Simulation summary

At the r²SCAN level, La2AgIn3 [P3m1] shows a ΔH$_f$ of -0.63 eV per atom.